Calculated properties

When TaC (phase not stated) is measured, the mean surface energy is 1.29 J/m² (1373 K). With PET-MAD-S 1.6 (machine-learned potential), we obtain for the (0 0 1) face of rock-salt TaC (6.7 Å film) a surface energy of 1.58 J/m².
Calculations on the (11-20) face of Ca2SbCl in P3m1 (4.6 Å film) with DFT-LDA yield a calculated band gap of 1.33 eV.
Calculations on Ti3Ta3Al2C4 in P-3m1 with RPBE yield a density of states within about 0.4 eV of the Fermi level of 0.309 states/eV per atom.
Calculations on GaYAlN3 in C2/m with GGA-PBEsol yield a hole mass (harmonic mean over directions) of 0.654 m_e.